Simulation summary

According to r2SCAN with semicore states, a Ga atom (bonded to 4 O at 1.83 to 1.90 Å) (the lower in coupling of 2 such) in Ga2O3 with an amorphous structure (defect-free, quenched sample 1) (remark: such values missed their lab check; a learned potential made the glass) has a ⁷¹Ga quadrupolar coupling constant C_Q of -28.5 MHz. According to r2SCAN+rVV10, one Ne atom in amorphous hydrogenated silicon nitride (SiN:H) with 20 atomic percent hydrogen (simulation cell Si44N62H26) (at one cell's lowest site, centred 2.12 Å from the nearest atom of the undisturbed glass, closest contact Ne to H 2.16 Å) (remark: not checked against measurements; the glass is a bond-switching model) has a binding energy of the dissolved species in the host (free gas as zero, negative if bound) of -0.02 eV and a ZPE correction to E_sol of 0.02 eV.